Calculated properties

Compound; Symmetry; System; Functional; Remark; Result; measured
tetragonal FeCo2Ni2; I4/mmm; (110) facet, thickness t = 3.5 Å; GGA-PBE; -; total magnetic moment per atom 1.59 Bohr magnetons per atom; -
TaW; -; thin (100)-oriented layer, ca. 11 Å thick, outermost tungsten exchanged for ruthenium; rev-vdW-DF2; -; electronic DOS in a window of about ±0.2 eV centered on the Fermi energy 0.860 states/eV per atom; -
rhombohedral Ge4Si3C; R3m; Si(C)^0 defect, 32-atom cell, chemical potentials of the pure elements; PET-OMat-S (machine-learned potential); -; formation energy E_f -2.71 eV; -
rhombohedral CdSnSb2; R3m; (11-20) facet, thickness t = 4.6 Å; GGA-PBEsol; -; electron affinity 4.25 eV; -
rocksalt ScS; -; -; GGA-PBE; -; "electronic DOS in a window of about ±0.2 eV centered on the Fermi energy 0.515 states/eV per atom; Fermi velocity averaged over the Fermi surface 7.411 10⁵ m/s"; -
GeSi2; C2/c; (001) surface, 12.9 Å film, hydrogen-capped; BLYP; -; electron affinity 3.49 eV; -
hexagonal SrAuBi; P63/mmc; (11-20) facet, thickness t = 9.8 Å; GGA-PBE; -; VBM depth below vacuum 3.83 eV; -
orthorhombic MgCuP; Pnma; Ni(Cu) defect, substituted fraction x = 1/8; revPBE; doubtful: it includes the strain energy of another functional's geometry; ΔE_sub -0.31 eV; -
monoclinic InGaAlP3; Cm; -; SevenNet-0+D3(BJ) (machine-learned potential); -; lowest optical phonon frequency at Γ (imaginary shown as negative) 74.79 cm⁻¹; -
chalcopyrite-type ZnGeP2; -; (110) facet, thickness t = 7.8 Å; GGA-PBE; -; electron affinity 4.61 eV; ZnGeP2 (I-42d): electron affinity 3.5 eV
WMoAl10; P312; neutral Al vacancy (site 5 of 5), 36-atom cell; rSCAN; doubtful: the average over energy may be far from the value at the Fermi level itself, and can even change the other way; electronic DOS in a window of about ±0.4 eV centered on the Fermi energy 0.250 states/eV per atom; -
trigonal Si6Ge5Sn; P3m1; -; GGA-PBEsol; -; "lattice constant a 3.971 Å; lattice parameter c 19.55 Å"; -